Formula  Case  Method  Remark  Result
Sn_2 adsorbed on pristine β-Si3N4(0001)  most stable configuration found, no reaction with the surface  HSE06+D3(BJ)//r²SCAN+rVV10  the same calculation in r2SCAN+rVV10 missed its lab check; the surface is metastable, as it has a lower form  binding energy per atom against isolated adatoms (positive if bound) 0.26 eV; energy to detach one atom as an isolated adatom 0.52 eV; binding energy per atom against free atoms (positive if bound) 4.40 eV
2-atom zinc cluster on the (111) surface of silver  most stable configuration found, no reaction with the surface  DFT-PBEsol  the same calculation in r2SCAN+rVV10 missed its lab check  binding energy per atom against isolated adatoms (positive if bound) 0.02 eV; energy to detach one atom as an isolated adatom 0.04 eV; energy per atom relative to the bulk metal 0.46 eV; binding energy per atom against free atoms (positive if bound) 1.13 eV
Au_3 supported on CH3-passivated Si(111), every top-layer Si atom capped by a single CH3  most stable configuration found, no reaction with the surface  DFT-PBEsol  the same calculation in r2SCAN+rVV10 missed its lab check; may include a change of the surface itself; an atom lies within the surface; includes the cost of raising sunken adatoms to the surface; the intact adatom is only metastable; rests on an intact structure that is metastable against reacting with the surface  binding energy per atom against isolated adatoms (positive if bound) 0.45 eV; energy to detach one atom as an isolated adatom 0.42 eV
Zn 4-atom cluster supported on TiN(111) with a complete F layer occupying the next layer of N sites  most stable configuration found, no reaction with the surface  RPBE  the same calculation in r2SCAN+rVV10 missed its lab check; an idealized termination  binding energy per atom against isolated adatoms (positive if bound) 0.10 eV; energy to detach one atom as an isolated adatom 0.34 eV; energy per atom relative to the bulk metal 0.62 eV; binding energy per atom against free atoms (positive if bound) 0.12 eV; energy to split into adsorbed clusters of 2 and 2 atoms 0.40 eV